First-principles data

OH-terminated m-HfO2(-111) (terminal OH: 2.3 nm⁻², bridging OH: 2.3 nm⁻²), surface Hf atom (bonded to 6 O, and to Cl of the adsorbate; 1.6 Å below the adsorbate-free surface's top heavy atom; one of 2 alike) beside intact adsorbed HfCl4, coverage 0.76 per nm² / PBEsol ΔSCF on r²SCAN+rVV10 geometries (remark: its lab check passed, but had no case like this; partly dissociated, with a bond stretched by over 18%; at best metastable, as a reacted form is lower; a bond of the surface opens; less sure for a transition metal in a compound) / core-level Hf 4f7/2 binding-energy shift (relative to the substrate's own line): 0.16 eV